Simulation summary

compound	symmetry	system	functional	result
monoclinic K2PbSiTe4 (010) surface	C2/m, monoclinic	6.3 Å thick	GGA-PBE	calculated band gap Eg 0.2 eV
orthorhombic NiPdSi2	Pmn21, orthorhombic	-	GGA-PBEsol	mean atomic volume 13 Å³ per atom
CaSn3SeS3	P4/mmm	-	MACE-MPA-0+D3(BJ) (machine-learned potential)	mean atomic volume 25 Å³ per atom
monoclinic Mg5O6Zn	C2/m, monoclinic	neutral Mg vacancy (V(Mg)) (site 1 of 3), 24-atom cell, chemical potentials of the pure elements	GGA-PBEsol	formation energy E_f 8.3 eV